How well do first-principles methods describe V2H (I41/amd)?

Lattice constant c
- calculated, r2SCAN meta-GGA: 6.668 Å
- calculated, DFT (PBE): 6.694 Å
- calculated, DFT (PBEsol): 6.614 Å
- measured: 6.619 Å (β1, tetragonal)

Lattice constant a
- calculated, DFT (PBEsol): 5.811 Å
- calculated, r2SCAN meta-GGA: 5.853 Å
- calculated, DFT (PBE): 5.881 Å
- measured: 6.001 Å (β1, tetragonal)